First-principles data

* reaction [RuCl2(CO)3]2(g) + 5/2 Si2H6(g) → Ru2Si3(s) + 2 SiCl2(g) + 6 CO(g) + 15/2 H2(g): ωB97M(2) with measured sublimation enthalpies and rev-vdW-DF2's formation energy of the solid (remark: the same calculation in ωB97M-V missed its lab check) ΔH_298K for the reaction 0.89 eV
* silicon-rich amorphous SiN:H network in which H makes up 13% of the atoms (Si52N56H16 cell), reaction Si-N + HF → Si-F + H-N of one molecule with one Si-N bond, at one 1.79 Å bond picked for a low product, with the attacked Si bonded to 3 N and 1 Si, and the leaving N to 3 Si at angles of 111° and 128° to the bond, in the product: r²SCAN+rVV10 (remark: the glass is a bond-switching model) leaving-group distance d(Si–N_lg) at the attacked Si 2.54 Å, distance between the attacked Si and the F of the molecule 1.65 Å, F(molecule)–H(transferred) distance 2.75 Å, distance d(N–H) between the leaving and transferred atoms 1.02 Å